Compound  Case  Method  Remark  Result
monoclinic gallia  Ga-site Ca complexed with a vacancy on the O sublattice, CN(Ga site) = 4 O at 1.84 Å on average, CN(O site) = 3 Ga at 1.91 Å on average, total moment 1 μ_B in the +2 charge state and 0 μ_B in the +1 charge state, using the metastable structure of the +1 charge state  HISS  the host also self-traps holes; such values missed their lab check  Franck-Condon photoionization energy for hole release from charge +2 2.69 eV
wurtzite aluminum nitride  Al-site Ga complexed with Al-site Ge, charge -1, atom: Ga with 4 N at 1.94 to 1.96 Å, part of the defect  r²SCAN  -  net Bader charge on Ga in the ground state 1.60 e